DFT results

* monoclinic hafnium dioxide (space group P2_1/c, no. 14), N_O-F_i complex, charge -1, spin 1/2, on the O site with 3 Hf at a mean 2.08 Å, about C1 symmetry, nucleus: Hf with 6 O at 2.04 to 2.27 Å and 1 N at 2.15 Å, 2.15 Å from the atom with the most spin: PBEsol on HSE06 geometries (remark: this charge is never the stable one; the isotropic part lacks core polarization) Hf-177 isotropic HFCC -16.1 MHz, axial part (A∥ − A_iso)/2 of the ¹⁷⁷Hf hyperfine tensor -0.44 MHz